Calculated properties

Crystal  System  Method  Remark  Transition level above valence band of amorphous ZrO2 (+1/0) [eV]
an O vacancy near the interface of amorphous ZrO2 on amorphous Al2O3  4.2 Å into the amorphous Al2O3 from interface 2, at a site bonded to 3 Al  HISS  one site in one model; a metastable level in HSE06; the same calculation in HSE06 missed its lab check  4.13